CuMg(SeO$_{4}$)$_{2}$ (P2$_{1}$/c, No. 14) was studied in r²SCAN+U, where its paramagnetic Curie–Weiss temperature equals -29 K.
Within DFT (r2SCAN), MnFe$_{3}$O$_{5}$ (Cmcm, No. 63) is found to have a paramagnetic Curie–Weiss temperature of -638 K.
Within r²SCAN+U, NaFeGe$_{2}$O$_{6}$ pyroxene is found to have a paramagnetic Curie–Weiss temperature of -94 K. Experimentally, it has a Curie-Weiss temperature of -135 K (pyroxene, monoclinic C2/c, powder, Curie-Weiss fit above 100 K, SQUID magnetometry).
Within r²SCAN+U+rVV10, NaV$_{5}$Br$_{12}$ (P1, No. 1) is found to have a paramagnetic Curie–Weiss temperature of -19 K.